DFT results

Within r2SCAN on r2SCAN+rVV10 geometries, a surface Hf atom (bonded to 4 F and 4 O; 2.2 Å below the adsorbate-free surface's top heavy atom) beside intact adsorbed MoF6 on monoclinic HfO2(-111) fluorinated to 18.3 F atoms/nm² (coverage 0.76 per nm²) (remark: the surface is metastable, as it has a lower form; a bond of the surface opens) is found to have a Bader charge on Hf in the ground state of 2.73 e and a Bader charge on Hf in the core-hole state, including the charge of the hole of 2.93 e.